With r2SCAN on HSE06 geometries, we obtain for a pair made of a silicon dopant on a hafnium site and hydrogen in an interstitial position (Si_{Hf}–Hᵢ) in Hf1 O2 (No. 29) (charge 0, spin 1/2, about C1 symmetry, nucleus: O with 1 Si at 1.66 Å and 2 Hf at 2.10 to 2.26 Å, 1.66 Å from the atom with the most spin) (remark: this charge is never the stable one; the electron may be partly the host's own) a Voronoi spin population of the atom of 0.051 electrons.

Calculations on a pair made of a lithium dopant on a gallium site and a sulfur dopant on a nitrogen site (Li_{Ga}–S_{N}) in Ga1 N1 (charge +1, spin 1, about Cs symmetry, nucleus: Ga with 3 N at 1.91 to 1.93 Å and 1 S at 2.29 Å, 4.87 Å from the atom with the most spin) with DD-PBE0 on HSE06 geometries (remark: the isotropic part lacks core polarization) yield a Fermi contact term for ⁶⁹Ga of -5.54 MHz and an axial hyperfine coupling constant b of ⁶⁹Ga (with A∥ = a + 2b) of 1.22 MHz.

Calculations on a pair made of indium on a lattice site and lithium in an interstitial position (In_{Ge}–Liᵢ) in Ge (at the measured lattice, charge 0, atom: In with 4 Ge at 2.51 to 2.60 Å and 1 Li at 2.59 Å, part of the defect) with PBEsol ΔSCF on r2SCAN geometries (remark: such values missed their lab check, which had only other elements; one k-point can split like atoms by about 0.3 eV) yield an In 3d binding energy minus that of indium substituting for germanium in charge state -1 of 0.39 eV.

Calculations on gaseous AlCl2(OSiMe3) (name: dichloro(trimethylsiloxo)aluminium) with binary-encounter-Bethe (BEB) theory on G0W0 levels//ωB97X-D3(BJ) (remark: not checked against measurements) yield a total ionisation cross section σ_ion for 100 eV electrons of 22.4 Å², a total ionisation cross section σ_ion for 200 eV electrons of 17.5 Å², a total ionisation cross section σ_ion for 500 eV electrons of 10.1 Å² and a total ionisation cross section σ_ion for 1000 eV electrons of 6.06 Å².